Calculated properties

Task: estimate the r2SCAN+rVV10 result for (Mg, Hf)-codoped w-GaN with Mg on 25% and Hf on 25% of cation sites (cell relaxed to zero stress, single Ga24Mg12Hf12N48 SQS, all units switched together via the layered hexagonal phase) (remark: this method missed its lab check; real films switch at far lower fields).
Answer: intrinsic switching field from the maximum slope of the energy path, forward 11.3 MV/cm and Ec (intrinsic, max. path slope, backward) 12.3 MV/cm